When the gas-phase silylation YCp3 + SiH4 → Y(SiH3)Cp2 + CpH is calculated with transition-state theory with Eckart tunneling on PW6B95-D3(BJ)//ωB97X-D3(BJ) (remark: not checked against measurements), the log10 of the rate constant in cm³ molecule⁻¹ s⁻¹ (100 °C, high-pressure limit) is -29.7, the log10 of the rate constant in cm³ molecule⁻¹ s⁻¹ (200 °C, high-pressure limit) is -25.8, the log10 of the rate constant in cm³ molecule⁻¹ s⁻¹ (300 °C, high-pressure limit) is -23.4 and the log10 of the rate constant in cm³ molecule⁻¹ s⁻¹ (400 °C, high-pressure limit) is -21.8.
When the exchange reaction BBr2CH3(g) + Al(CH3)3(g) → BBr(CH3)2(g) + Al(CH3)2Br(g) is calculated with transition-state theory with Eckart tunneling on r2SCAN-D4//ωB97X-D3(BJ) (remark: not checked against measurements; overstated, as the saddle lies below the reactants), the log10 of the rate constant in cm³ molecule⁻¹ s⁻¹ (100 °C, high-pressure limit) is -14.4, the log10 of the rate constant in cm³ molecule⁻¹ s⁻¹ (200 °C, high-pressure limit) is -14.6, the log10 of the rate constant in cm³ molecule⁻¹ s⁻¹ (300 °C, high-pressure limit) is -14.6 and the log10 of the rate constant in cm³ molecule⁻¹ s⁻¹ (400 °C, high-pressure limit) is -14.6.
We ran transition-state theory with Eckart tunneling on ωB97M-V//ωB97X-D3(BJ) on the gas-phase ligand exchange TaF5 + SiCl(CH3)3 → TaClF4 + SiF(CH3)3 (remark: not checked against measurements) and found that its log10 of the rate constant in cm³ molecule⁻¹ s⁻¹ (100 °C, high-pressure limit) is -18.4, its log10 of the rate constant in cm³ molecule⁻¹ s⁻¹ (200 °C, high-pressure limit) is -17.6, its log10 of the rate constant in cm³ molecule⁻¹ s⁻¹ (300 °C, high-pressure limit) is -17.1 and its log10 of the rate constant in cm³ molecule⁻¹ s⁻¹ (400 °C, high-pressure limit) is -16.8.
We ran transition-state theory with Eckart tunneling on r2SCAN-D4//ωB97X-D3(BJ) on the gas-phase protolysis Ru(CH2CHCH2)2(cod) + CH3OH → Ru(CH2CHCH2)(CH3O)(cod) + CH3CHCH2 (cod: 1,5-cyclooctadiene) (remark: the same calculation in ωB97M-V missed its lab check on rates) and found that its log10 of the rate constant in cm³ molecule⁻¹ s⁻¹ (100 °C, high-pressure limit) is -23.4, its log10 of the rate constant in cm³ molecule⁻¹ s⁻¹ (200 °C, high-pressure limit) is -21.6, its log10 of the rate constant in cm³ molecule⁻¹ s⁻¹ (300 °C, high-pressure limit) is -20.3 and its log10 of the rate constant in cm³ molecule⁻¹ s⁻¹ (400 °C, high-pressure limit) is -19.4.
We ran transition-state theory with Eckart tunneling on PW6B95-D3(BJ)//ωB97X-D3(BJ) on the exchange reaction Ti(CH3)Cl3(g) + SiH2Cl2(g) → TiHCl3(g) + SiHCl2CH3(g) (remark: not checked against measurements) and found that its log10 of the rate constant in cm³ molecule⁻¹ s⁻¹ (100 °C, high-pressure limit) is -28.8, its log10 of the rate constant in cm³ molecule⁻¹ s⁻¹ (200 °C, high-pressure limit) is -26.1, its log10 of the rate constant in cm³ molecule⁻¹ s⁻¹ (300 °C, high-pressure limit) is -24.3 and its log10 of the rate constant in cm³ molecule⁻¹ s⁻¹ (400 °C, high-pressure limit) is -23.1.
We ran transition-state theory with Eckart tunneling on r2SCAN-D4//ωB97X-D3(BJ) on the protonolysis reaction ZrCl4 + (CH3)3CNH2 → Zr((CH3)3CNH)Cl3 + HCl in the gas phase (remark: the same calculation in ωB97M-V missed its lab check on rates) and found that its log10 of the rate constant in cm³ molecule⁻¹ s⁻¹ (100 °C, high-pressure limit) is -22.2, its log10 of the rate constant in cm³ molecule⁻¹ s⁻¹ (200 °C, high-pressure limit) is -20.4, its log10 of the rate constant in cm³ molecule⁻¹ s⁻¹ (300 °C, high-pressure limit) is -19.3 and its log10 of the rate constant in cm³ molecule⁻¹ s⁻¹ (400 °C, high-pressure limit) is -18.4.
We ran transition-state theory with Eckart tunneling on ωB97M-V//ωB97X-D3(BJ) on the gas-phase oxidative addition RhCl(PF3) + H2S → RhH(SH)Cl(PF3) (remark: this method missed its lab check on rates; in ωB97M-V at 300 °C it's limited by collisions, so only an upper bound; part of the path wasn't followed, so the barrier may be higher; needs a change of spin, so may be far slower; another path, which needs no crossing of spins, may set the rate; overstated, as the saddle lies below the reactants; may be far slower at low pressure) and found that its log10 of the rate constant in cm³ molecule⁻¹ s⁻¹ (100 °C, singlet path, high-pressure limit) is -9.4, its log10 of the rate constant in cm³ molecule⁻¹ s⁻¹ (200 °C, singlet path, high-pressure limit) is -9.3, its log10 of the rate constant in cm³ molecule⁻¹ s⁻¹ (300 °C, singlet path, high-pressure limit) is -9.3 and its log10 of the rate constant in cm³ molecule⁻¹ s⁻¹ (400 °C, singlet path, high-pressure limit) is -9.3.
When the gas-phase protolysis TaH2I3 + H2 → TaH3I2 + HI is calculated with transition-state theory with Eckart tunneling on CCSD(T)//ωB97X-D3(BJ) (remark: the same calculation in ωB97M-V missed its lab check on rates; its basis overbinds saddles with such heavy atoms, so the barrier is probably too low), the log10 of the rate constant in cm³ molecule⁻¹ s⁻¹ (100 °C, high-pressure limit) is -30.5, the log10 of the rate constant in cm³ molecule⁻¹ s⁻¹ (200 °C, high-pressure limit) is -26.4, the log10 of the rate constant in cm³ molecule⁻¹ s⁻¹ (300 °C, high-pressure limit) is -23.8 and the log10 of the rate constant in cm³ molecule⁻¹ s⁻¹ (400 °C, high-pressure limit) is -21.9.
We ran transition-state theory with Eckart tunneling on PBE0-D3(BJ)//ωB97X-D3(BJ) on the gas-phase abstraction Rh(EtCp)(chd) + H → Rh(cyclo[CH2CHCHCHCHCH])(EtCp) + H2 (chd: 1,3-cyclohexadiene) (remark: not checked against measurements) and found that its log10 of the rate constant in cm³ molecule⁻¹ s⁻¹ (100 °C, high-pressure limit) is -10.9, its log10 of the rate constant in cm³ molecule⁻¹ s⁻¹ (200 °C, high-pressure limit) is -10.8, its log10 of the rate constant in cm³ molecule⁻¹ s⁻¹ (300 °C, high-pressure limit) is -10.8 and its log10 of the rate constant in cm³ molecule⁻¹ s⁻¹ (400 °C, high-pressure limit) is -10.7.
When the gas-phase protolysis SiH2IN(CH3)2 + HI → SiHI2N(CH3)2 + H2 is calculated with transition-state theory with Eckart tunneling on ωB97M-V//ωB97X-D3(BJ) (remark: this method missed its lab check on rates), the log10 of the rate constant in cm³ molecule⁻¹ s⁻¹ (100 °C, high-pressure limit) is -32.2, the log10 of the rate constant in cm³ molecule⁻¹ s⁻¹ (200 °C, high-pressure limit) is -28.1, the log10 of the rate constant in cm³ molecule⁻¹ s⁻¹ (300 °C, high-pressure limit) is -25.4 and the log10 of the rate constant in cm³ molecule⁻¹ s⁻¹ (400 °C, high-pressure limit) is -23.5.
When the gas-phase insertion Si(CH3)4 + SiF2 → CH3Si(CH3)2SiF2CH3 is calculated with transition-state theory with Eckart tunneling on CCSD(T)//ωB97X-D3(BJ) (remark: the same calculation in ωB97M-V missed its lab check on rates; may be far slower at low pressure), the log10 of the rate constant in cm³ molecule⁻¹ s⁻¹ (100 °C, high-pressure limit) is -34.7, the log10 of the rate constant in cm³ molecule⁻¹ s⁻¹ (200 °C, high-pressure limit) is -30.5, the log10 of the rate constant in cm³ molecule⁻¹ s⁻¹ (300 °C, high-pressure limit) is -27.7 and the log10 of the rate constant in cm³ molecule⁻¹ s⁻¹ (400 °C, high-pressure limit) is -25.7.
When the gas-phase ligand exchange Cu(P(CH3)3)(acac) + AlCl3 → Cu(P(CH3)3)Cl + Al(acac)Cl2 (acac: acetylacetonate) is calculated with transition-state theory with Eckart tunneling on PW6B95-D3(BJ)//ωB97X-D3(BJ) (remark: not checked against measurements; in ωB97M-V at 300 °C it's limited by collisions, so only an upper bound; a lower saddle may exist; overstated, as the saddle lies below the reactants), the log10 of the rate constant in cm³ molecule⁻¹ s⁻¹ (100 °C, high-pressure limit) is -9.6, the log10 of the rate constant in cm³ molecule⁻¹ s⁻¹ (200 °C, high-pressure limit) is -9.6, the log10 of the rate constant in cm³ molecule⁻¹ s⁻¹ (300 °C, high-pressure limit) is -9.5 and the log10 of the rate constant in cm³ molecule⁻¹ s⁻¹ (400 °C, high-pressure limit) is -9.5.
We ran transition-state theory with Eckart tunneling on PW6B95-D3(BJ)//ωB97X-D3(BJ) on the gas-phase abstraction Si(CH3)3(N(CH3)2) + NH2 → Si(CH3)3(N(CH2)(CH3)) + NH3 and found that its log10 of the rate constant in cm³ molecule⁻¹ s⁻¹ (100 °C, high-pressure limit) is -13.4, its log10 of the rate constant in cm³ molecule⁻¹ s⁻¹ (200 °C, high-pressure limit) is -13.4, its log10 of the rate constant in cm³ molecule⁻¹ s⁻¹ (300 °C, high-pressure limit) is -13.3 and its log10 of the rate constant in cm³ molecule⁻¹ s⁻¹ (400 °C, high-pressure limit) is -13.3.
We ran transition-state theory with Eckart tunneling on ωB97M-V//ωB97X-D3(BJ) on the gas-phase reaction MoO2(acac)2 + N2H4 ⟶ MoO(NH2NH)(acac)2(OH), an addition (acac: acetylacetonate) (remark: not checked against measurements; part of the path wasn't followed, so the barrier may be higher; may be far slower at low pressure) and found that its log10 of the rate constant in cm³ molecule⁻¹ s⁻¹ (100 °C, high-pressure limit) is -30.5, its log10 of the rate constant in cm³ molecule⁻¹ s⁻¹ (200 °C, high-pressure limit) is -27.4, its log10 of the rate constant in cm³ molecule⁻¹ s⁻¹ (300 °C, high-pressure limit) is -25.3 and its log10 of the rate constant in cm³ molecule⁻¹ s⁻¹ (400 °C, high-pressure limit) is -23.8.
When the gas-phase protolysis Mo(N(CH3)2)4 + N2H4 → Mo(N(CH3)2)3(NH2NH) + HN(CH3)2 is calculated with transition-state theory with Eckart tunneling on r2SCAN-D4//ωB97X-D3(BJ) (remark: the same calculation in ωB97M-V missed its lab check on rates), the log10 of the rate constant in cm³ molecule⁻¹ s⁻¹ (100 °C, high-pressure limit) is -20.2, the log10 of the rate constant in cm³ molecule⁻¹ s⁻¹ (200 °C, high-pressure limit) is -19.1, the log10 of the rate constant in cm³ molecule⁻¹ s⁻¹ (300 °C, high-pressure limit) is -18.3 and the log10 of the rate constant in cm³ molecule⁻¹ s⁻¹ (400 °C, high-pressure limit) is -17.7.
We ran transition-state theory with Eckart tunneling on ωB97M-V//ωB97X-D3(BJ) on the gas-phase protolysis Ti(CH3)2Cp2 + HCOOH → Ti(HCOO)(CH3)Cp2 + CH4 (remark: this method missed its lab check on rates) and found that its log10 of the rate constant in cm³ molecule⁻¹ s⁻¹ (100 °C, high-pressure limit) is -20.7, its log10 of the rate constant in cm³ molecule⁻¹ s⁻¹ (200 °C, high-pressure limit) is -19.6, its log10 of the rate constant in cm³ molecule⁻¹ s⁻¹ (300 °C, high-pressure limit) is -18.8 and its log10 of the rate constant in cm³ molecule⁻¹ s⁻¹ (400 °C, high-pressure limit) is -18.2.
We ran transition-state theory with Eckart tunneling on PBE0-D3(BJ)//ωB97X-D3(BJ) on the gas-phase silylation Ga(CH3)3 + Si2Cl6 → Ga(SiCl3)(CH3)2 + SiCl3CH3 (remark: not checked against measurements) and found that its log10 of the rate constant in cm³ molecule⁻¹ s⁻¹ (100 °C, high-pressure limit) is -30.5, its log10 of the rate constant in cm³ molecule⁻¹ s⁻¹ (200 °C, high-pressure limit) is -27.3, its log10 of the rate constant in cm³ molecule⁻¹ s⁻¹ (300 °C, high-pressure limit) is -25.2 and its log10 of the rate constant in cm³ molecule⁻¹ s⁻¹ (400 °C, high-pressure limit) is -23.7.
When the gas-phase proton-transfer reaction BBr3 + HN(CH3)2 → BBr2N(CH3)2 + HBr is calculated with transition-state theory with Eckart tunneling on r2SCAN-D4//ωB97X-D3(BJ) (remark: the same calculation in ωB97M-V missed its lab check on rates; overstated, as the saddle lies below the reactants), the log10 of the rate constant in cm³ molecule⁻¹ s⁻¹ (100 °C, high-pressure limit) is -10.5, the log10 of the rate constant in cm³ molecule⁻¹ s⁻¹ (200 °C, high-pressure limit) is -11.4, the log10 of the rate constant in cm³ molecule⁻¹ s⁻¹ (300 °C, high-pressure limit) is -12.0 and the log10 of the rate constant in cm³ molecule⁻¹ s⁻¹ (400 °C, high-pressure limit) is -12.4.
We ran transition-state theory with Eckart tunneling on r2SCAN-D4//ωB97X-D3(BJ) on the exchange reaction Pt(CH2CHCH2)2(g) + SiCl(CH3)3(g) → Pt(CH2CHCH2)Cl(g) + Si(CH2CHCH2)(CH3)3(g) (remark: not checked against measurements; part of the path wasn't followed, so the barrier may be higher) and found that its log10 of the rate constant in cm³ molecule⁻¹ s⁻¹ (100 °C, high-pressure limit) is -32.4, its log10 of the rate constant in cm³ molecule⁻¹ s⁻¹ (200 °C, high-pressure limit) is -28.8, its log10 of the rate constant in cm³ molecule⁻¹ s⁻¹ (300 °C, high-pressure limit) is -26.5 and its log10 of the rate constant in cm³ molecule⁻¹ s⁻¹ (400 °C, high-pressure limit) is -24.8.
When the exchange reaction TaHCl4(g) + SiH4(g) → TaH2Cl3(g) + SiH3Cl(g) is calculated with transition-state theory with Eckart tunneling on PBE0-D3(BJ)//ωB97X-D3(BJ) (remark: not checked against measurements), the log10 of the rate constant in cm³ molecule⁻¹ s⁻¹ (100 °C, high-pressure limit) is -25.2, the log10 of the rate constant in cm³ molecule⁻¹ s⁻¹ (200 °C, high-pressure limit) is -22.8, the log10 of the rate constant in cm³ molecule⁻¹ s⁻¹ (300 °C, high-pressure limit) is -21.1 and the log10 of the rate constant in cm³ molecule⁻¹ s⁻¹ (400 °C, high-pressure limit) is -19.9.
We ran transition-state theory with Eckart tunneling on PW6B95-D3(BJ)//ωB97X-D3(BJ) on the gas-phase ligand exchange TaH3Cp2 + Al(CH3)3 → TaH3(CH3)Cp + Al(CH3)2Cp (remark: not checked against measurements) and found that its log10 of the rate constant in cm³ molecule⁻¹ s⁻¹ (100 °C, high-pressure limit) is -36.0, its log10 of the rate constant in cm³ molecule⁻¹ s⁻¹ (200 °C, high-pressure limit) is -31.7, its log10 of the rate constant in cm³ molecule⁻¹ s⁻¹ (300 °C, high-pressure limit) is -28.8 and its log10 of the rate constant in cm³ molecule⁻¹ s⁻¹ (400 °C, high-pressure limit) is -26.8.
We ran transition-state theory with Eckart tunneling on r2SCAN-D4//ωB97X-D3(BJ) on the gas-phase proton-transfer reaction Al(CH3)ClF + HF → AlClF2 + CH4 (remark: the same calculation in ωB97M-V missed its lab check on rates; overstated, as the saddle lies below the reactants) and found that its log10 of the rate constant in cm³ molecule⁻¹ s⁻¹ (100 °C, high-pressure limit) is -9.4, its log10 of the rate constant in cm³ molecule⁻¹ s⁻¹ (200 °C, high-pressure limit) is -9.8, its log10 of the rate constant in cm³ molecule⁻¹ s⁻¹ (300 °C, high-pressure limit) is -10.2 and its log10 of the rate constant in cm³ molecule⁻¹ s⁻¹ (400 °C, high-pressure limit) is -10.6.
When the gas-phase protolysis Ru(OH)Cl3 + H2O → Ru(OH)2Cl2 + HCl is calculated with transition-state theory with Eckart tunneling on CCSD(T)//ωB97X-D3(BJ) (remark: the same calculation in ωB97M-V missed its lab check on rates; its basis overbinds saddles with such heavy atoms, so the barrier is probably too low), the log10 of the rate constant in cm³ molecule⁻¹ s⁻¹ (100 °C, high-pressure limit) is -14.6, the log10 of the rate constant in cm³ molecule⁻¹ s⁻¹ (200 °C, high-pressure limit) is -14.4, the log10 of the rate constant in cm³ molecule⁻¹ s⁻¹ (300 °C, high-pressure limit) is -14.3 and the log10 of the rate constant in cm³ molecule⁻¹ s⁻¹ (400 °C, high-pressure limit) is -14.1.
We ran transition-state theory with Eckart tunneling on CCSD(T)//ωB97X-D3(BJ) on the gas-phase oxidative addition MoHCp(CO)2 + H2 → MoH3Cp(CO)2 (remark: the same calculation in ωB97M-V missed its lab check on rates; in ωB97M-V at 300 °C it's limited by collisions, so only an upper bound; overstated, as the saddle lies below the reactants; may be far slower at low pressure; its basis overbinds saddles with such heavy atoms, so the barrier is probably too low) and found that its log10 of the rate constant in cm³ molecule⁻¹ s⁻¹ (100 °C, high-pressure limit) is -8.8, its log10 of the rate constant in cm³ molecule⁻¹ s⁻¹ (200 °C, high-pressure limit) is -8.8, its log10 of the rate constant in cm³ molecule⁻¹ s⁻¹ (300 °C, high-pressure limit) is -8.7 and its log10 of the rate constant in cm³ molecule⁻¹ s⁻¹ (400 °C, high-pressure limit) is -8.7.
When the gas-phase abstraction Rh(EtCp)(cod) + H → Rh(cyclo[C(CH2CH2)CHCHCHCH])(cod) + H2 (cod: 1,5-cyclooctadiene) is calculated with transition-state theory with Eckart tunneling on r2SCAN-D4//ωB97X-D3(BJ) (remark: not checked against measurements), the log10 of the rate constant in cm³ molecule⁻¹ s⁻¹ (100 °C, high-pressure limit) is -12.1, the log10 of the rate constant in cm³ molecule⁻¹ s⁻¹ (200 °C, high-pressure limit) is -11.8, the log10 of the rate constant in cm³ molecule⁻¹ s⁻¹ (300 °C, high-pressure limit) is -11.6 and the log10 of the rate constant in cm³ molecule⁻¹ s⁻¹ (400 °C, high-pressure limit) is -11.5.
We ran transition-state theory with Eckart tunneling on r2SCAN-D4//ωB97X-D3(BJ) on the gas-phase protolysis W(NH2)3F3 + NH3 → W(NH2)4F2 + HF (remark: the same calculation in ωB97M-V missed its lab check on rates) and found that its log10 of the rate constant in cm³ molecule⁻¹ s⁻¹ (100 °C, high-pressure limit) is -25.0, its log10 of the rate constant in cm³ molecule⁻¹ s⁻¹ (200 °C, high-pressure limit) is -22.6, its log10 of the rate constant in cm³ molecule⁻¹ s⁻¹ (300 °C, high-pressure limit) is -21.0 and its log10 of the rate constant in cm³ molecule⁻¹ s⁻¹ (400 °C, high-pressure limit) is -19.9.
When the gas-phase reaction Hf(N(CH3)2)3Cp + cyclo[NHSiH2NHSiH2] → Hf(NHSiH2NHSiH2(cyclo[CHCHCHCHCH]))(N(CH3)2)3 (second reactant: a molecular model of a silazane ring of two Si; surface modeled: silicon nitride) is calculated with transition-state theory with Eckart tunneling on PBE0-D3(BJ)//ωB97X-D3(BJ) (remark: not checked against measurements; another of the model's groups binds in the highest saddle, which may lie too low; a structure keeps a stray imaginary mode; part of the path wasn't followed, so the barrier may be higher), the log10 of the rate constant in cm³ molecule⁻¹ s⁻¹ (100 °C, high-pressure limit) is -23.9, the log10 of the rate constant in cm³ molecule⁻¹ s⁻¹ (200 °C, high-pressure limit) is -22.4, the log10 of the rate constant in cm³ molecule⁻¹ s⁻¹ (300 °C, high-pressure limit) is -21.3 and the log10 of the rate constant in cm³ molecule⁻¹ s⁻¹ (400 °C, high-pressure limit) is -20.6.
We ran transition-state theory with Eckart tunneling on r2SCAN-D4//ωB97X-D3(BJ) on the gas-phase ligand exchange MoO2(CH3)Cl + Al(CH3)3 → MoO2(CH3)2 + Al(CH3)2Cl (remark: not checked against measurements; part of the path wasn't followed, so the barrier may be higher; overstated, as the saddle lies below the reactants) and found that its log10 of the rate constant in cm³ molecule⁻¹ s⁻¹ (100 °C, high-pressure limit) is -10.4, its log10 of the rate constant in cm³ molecule⁻¹ s⁻¹ (200 °C, high-pressure limit) is -11.4, its log10 of the rate constant in cm³ molecule⁻¹ s⁻¹ (300 °C, high-pressure limit) is -12.0 and its log10 of the rate constant in cm³ molecule⁻¹ s⁻¹ (400 °C, high-pressure limit) is -12.4.
We ran transition-state theory with Eckart tunneling on PBE0-D3(BJ)//ωB97X-D3(BJ) on the gas-phase reaction Ru(cyclo[CHCHCHCHN])(EtCp) + C6H5OH → Ru(OC6H5)(cyclo[CHCHCHCHN]) + EtCpH (second reactant: a molecular model of a phenolic hydroxyl; surface modeled: an oxidised carbon mask, or a resist; EtCpH: 1-ethylcyclopentadiene) (remark: not checked against measurements; part of the path wasn't followed, so the barrier may be higher) and found that its log10 of the rate constant in cm³ molecule⁻¹ s⁻¹ (100 °C, high-pressure limit) is -41.4, its log10 of the rate constant in cm³ molecule⁻¹ s⁻¹ (200 °C, high-pressure limit) is -35.4, its log10 of the rate constant in cm³ molecule⁻¹ s⁻¹ (300 °C, high-pressure limit) is -31.9 and its log10 of the rate constant in cm³ molecule⁻¹ s⁻¹ (400 °C, high-pressure limit) is -29.5.
When the gas-phase proton-transfer reaction HfCl4 + PH3 → Hf(PH2)Cl3 + HCl is calculated with transition-state theory with Eckart tunneling on PBE0-D3(BJ)//ωB97X-D3(BJ) (remark: the same calculation in ωB97M-V missed its lab check on rates), the log10 of the rate constant in cm³ molecule⁻¹ s⁻¹ (100 °C, high-pressure limit) is -31.0, the log10 of the rate constant in cm³ molecule⁻¹ s⁻¹ (200 °C, high-pressure limit) is -27.1, the log10 of the rate constant in cm³ molecule⁻¹ s⁻¹ (300 °C, high-pressure limit) is -24.5 and the log10 of the rate constant in cm³ molecule⁻¹ s⁻¹ (400 °C, high-pressure limit) is -22.6.
When the abstraction NbF5(g) + GeH3(g) → NbF4(g) + GeH3F(g) is calculated with transition-state theory with Eckart tunneling on PW6B95-D3(BJ)//ωB97X-D3(BJ) (remark: not checked against measurements), the log10 of the rate constant in cm³ molecule⁻¹ s⁻¹ (100 °C, high-pressure limit) is -14.4, the log10 of the rate constant in cm³ molecule⁻¹ s⁻¹ (200 °C, high-pressure limit) is -14.2, the log10 of the rate constant in cm³ molecule⁻¹ s⁻¹ (300 °C, high-pressure limit) is -14.0 and the log10 of the rate constant in cm³ molecule⁻¹ s⁻¹ (400 °C, high-pressure limit) is -13.9.
When the exchange reaction ReF6(g) + Al(CH3)2Cl(g) → ReClF5(g) + Al(CH3)2F(g) is calculated with transition-state theory with Eckart tunneling on ωB97M-V//ωB97X-D3(BJ) (remark: not checked against measurements; overstated, as the saddle lies below the reactants; strong spin-orbit coupling is left out), the log10 of the rate constant in cm³ molecule⁻¹ s⁻¹ (100 °C, high-pressure limit) is -16.0, the log10 of the rate constant in cm³ molecule⁻¹ s⁻¹ (200 °C, high-pressure limit) is -15.9, the log10 of the rate constant in cm³ molecule⁻¹ s⁻¹ (300 °C, high-pressure limit) is -15.8 and the log10 of the rate constant in cm³ molecule⁻¹ s⁻¹ (400 °C, high-pressure limit) is -15.7.